Task: estimate the optB86b-vdW result for Te substituting for Se in Ni3In2Se2 (R-3m) (1 in 8).
Answer: density of states within about 0.4 eV of the Fermi level 0.526 states/eV per atom

Q: What does HISS give for monoclinic NaTi₇Al₄N₄ (Pm) (dopants close together)?
A: The density of states within about 0.4 eV of the Fermi level is 0.337 states/eV per atom.

Q: What does GGA-PBEsol give for a lead atom occupying a ruthenium lattice site in WC-type ruthenium monoboride (site fraction 1/18)?
A: The density of states within about 0.4 eV of the Fermi level is 0.325 states/eV per atom.

Task: estimate the GGA-PBEsol result for In substituting for Pd (next to 2 Ga, 8 Pd and 2 Zr) in ZrPd6Ga (P4/mmm) (1 in 24).
Answer: density of states within about 0.4 eV of the Fermi level 0.198 states/eV per atom

Q: What does r²SCAN give for neutral interstitial oxygen in rhombohedral lanthanum titanium trioxide (R3̄c) (30-site supercell)?
A: The density of states within about 0.4 eV of the Fermi level is 0.365 states/eV per atom.

Task: estimate the GGA-PBEsol result for a molybdenum atom occupying a zirconium lattice site in hexagonal Zr₂S (P6₃/mmc) (site fraction 1/16).
Answer: density of states within about 0.4 eV of the Fermi level 0.709 states/eV per atom

Task: estimate the r²SCAN result for a palladium atom occupying a titanium lattice site in L12 titanium trialuminide (Pm3̄m) (site fraction 1/8).
Answer: density of states within about 0.4 eV of the Fermi level 0.438 states/eV per atom

Q: What does HSE06 give for a neutral indium vacancy in tetragonal Ag₉In₂Ga (P4/mmm) (24-site supercell)?
A: The density of states within about 0.4 eV of the Fermi level is 0.265 states/eV per atom.

Task: estimate the HSE06 result for a germanium atom occupying a silicon lattice site in cubic MgRuRhSi (F4̄3m) (site fraction 1/8).
Answer: density of states within about 0.4 eV of the Fermi level 0.225 states/eV per atom

Q: What does GGA-PBEsol give for orthorhombic LiRuO₂ (Pnnm)?
A: The density of states within about 0.4 eV of the Fermi level is 0.461 states/eV per atom.

Q: What does HSE06 give for a zirconium atom occupying a molybdenum lattice site in trigonal molybdenum monophosphide (P3m1) (site fraction 1/18)?
A: The density of states within about 0.4 eV of the Fermi level is 0.335 states/eV per atom.

Task: estimate the GGA-PBEsol result for Np2AsP (P4/mmm).
Answer: density of states within about 0.4 eV of the Fermi level 2.323 states/eV per atom, spin polarisation near the Fermi level 88.50 %, largest spin moment on one atom 3.425 μB and energy of mixing from NpAs and NpP in the Pm-3m structure 16.83 meV/atom

Q: What does GGA-PBEsol give for an indium atom occupying a zinc lattice site in tetragonal Ta₂MoZn (P4/mmm) (site fraction 1/8)?
A: The density of states within about 0.4 eV of the Fermi level is 0.483 states/eV per atom.

Q: What does HSE06 give for tetragonal Zr₅Ti₄Ir₄ (I4/m)?
A: The density of states within about 0.4 eV of the Fermi level is 0.607 states/eV per atom.

Q: What does HISS give for a chlorine atom occupying a carbon lattice site in cubic Cr₂₃C₆ (Fm3̄m) (site fraction 1/6)?
A: The density of states within about 0.4 eV of the Fermi level is 0.454 states/eV per atom.

Task: estimate the LDA result for a neutral Y interstitial in Y8CN3 (R-3m) (48-atom cell).
Answer: density of states within about 0.4 eV of the Fermi level 0.764 states/eV per atom